DFT results

Ca₂ZnN₂ (I4/mmm) / DFT (PBEsol) (remark: without LO-TO splitting) / highest zone-center phonon: 679 cm-1
AgInBr₂I₂ (P2/m) / PBE+D3(BJ) / density: 5.480 g/cm³ / mean distance to the nearest neighbour: 2.801 Å / lattice constant a: 6.553 Å / lattice constant b: 4.194 Å / lattice constant c: 7.049 Å / β of the conventional cell: 95.52 °
KVOTe (Pmm2) / SevenNet-0 (machine-learned potential) (remark: doubtful: it relaxed to a cell whose proportions differ from the given one's by over 8%) / volume: 27.9 Å³/atom
iridium(IV) oxide (P4₂/mnm), -3% uniaxial strain along [110] / r2SCAN meta-GGA (remark: without LO-TO splitting) / highest zone-center phonon: 827 cm-1 [experimental value: unstrained IrO2 (rutile, P42/mnm): highest zone-centre phonon 752 cm⁻¹ (A1g, highest of Raman-active modes only, Raman scattering)]
La₅Si₅I₃ (C2/m), -3% biaxial strain in the (001) plane, other dimensions held / PET-OMat-S (machine-learned potential) / energy relative to the unstrained cell: 18.44 meV/atom / mean in-plane stress, positive in tension: -3.590 GPa
Sc₄Ir₇Co (C2/m), +1.6% uniaxial strain along [001] / DFT (PBE) (remark: doubtful: it includes the strain energy of another functional's geometry) / energy relative to the unstrained cell: -0.997 meV/atom
GaIn₂AlO₆ (R3) / DFT-LDA / hole mass (harmonic mean over directions): 1.911 m_e
GaAlSb₂ (R3m) / MACE-MPA-0 (machine-learned potential) / volume: 29.9 Å³/atom